When gaseous SnMe3(O2CH)⁺ (doublet, cation of: (formato)trimethyltin) is calculated with ωB97X-D3(BJ), the smallest C–Sn–O valence angle is 80 deg, the largest ∠C–Sn–O is 141 deg and the angle subtended at Sn by two O atoms is 61 deg.